crystal	space group	method	result
UOs2Si2	I4/mmm	r²SCAN	mean on-site interatomic force constant (IFC) for U 123 N/m; mean on-site interatomic force constant (IFC) for Os 293 N/m; mean on-site interatomic force constant (IFC) for Si 236 N/m
BaHfSi3O9	P-6c2	r²SCAN	mean on-site interatomic force constant (IFC) for Ba 73 N/m; mean on-site interatomic force constant (IFC) for Hf 412 N/m; mean on-site interatomic force constant (IFC) for Si 752 N/m; mean on-site interatomic force constant (IFC) for O 331 N/m
Mg2SnVO6	P1	r²SCAN+U	mean on-site interatomic force constant (IFC) for Mg 175 N/m; mean on-site interatomic force constant (IFC) for Sn 422 N/m; mean on-site interatomic force constant (IFC) for V 369 N/m; mean on-site interatomic force constant (IFC) for O 216 N/m
CsAs4O6I	P6/mmm	r²SCAN+rVV10	mean on-site interatomic force constant (IFC) for Cs 35 N/m; mean on-site interatomic force constant (IFC) for As 357 N/m; mean on-site interatomic force constant (IFC) for O 228 N/m; mean on-site interatomic force constant (IFC) for I 34 N/m
TlCuZrSe3	Cmcm	r²SCAN	mean on-site interatomic force constant (IFC) for Tl 20 N/m; mean on-site interatomic force constant (IFC) for Cu 70 N/m; mean on-site interatomic force constant (IFC) for Zr 114 N/m; mean on-site interatomic force constant (IFC) for Se 107 N/m
double perovskite Ca2FeTaO6	-	r²SCAN+U	mean on-site interatomic force constant (IFC) for Ca 122 N/m; mean on-site interatomic force constant (IFC) for Fe 234 N/m; mean on-site interatomic force constant (IFC) for Ta 495 N/m; mean on-site interatomic force constant (IFC) for O 196 N/m
BaIrIn4	Pmma	r²SCAN	mean on-site interatomic force constant (IFC) for Ba 64 N/m; mean on-site interatomic force constant (IFC) for Ir 147 N/m; mean on-site interatomic force constant (IFC) for In 87 N/m
C6H4Cl2N2NiO	P2/c	r²SCAN+rVV10	mean on-site interatomic force constant (IFC) for Ni 142 N/m; mean on-site interatomic force constant (IFC) for C 804 N/m; mean on-site interatomic force constant (IFC) for O 460 N/m; mean on-site interatomic force constant (IFC) for N 566 N/m; mean on-site interatomic force constant (IFC) for H 231 N/m; mean on-site interatomic force constant (IFC) for Cl 78 N/m
Cd3SeS2	Fdd2	r²SCAN+rVV10	mean on-site interatomic force constant (IFC) for Cd 95 N/m; mean on-site interatomic force constant (IFC) for Se 123 N/m; mean on-site interatomic force constant (IFC) for S 126 N/m
Ni4Pt	I4/m	r²SCAN	mean on-site interatomic force constant (IFC) for Ni 145 N/m; mean on-site interatomic force constant (IFC) for Pt 224 N/m
NiGeSbO6	P-31c	r²SCAN+U	mean on-site interatomic force constant (IFC) for Ni 158 N/m; mean on-site interatomic force constant (IFC) for Ge 352 N/m; mean on-site interatomic force constant (IFC) for Sb 488 N/m; mean on-site interatomic force constant (IFC) for O 231 N/m
beta-copper(I) tetraiodomercurate(II)	I-42m	r²SCAN+rVV10	mean on-site interatomic force constant (IFC) for Cu 47 N/m; mean on-site interatomic force constant (IFC) for Hg 63 N/m; mean on-site interatomic force constant (IFC) for I 75 N/m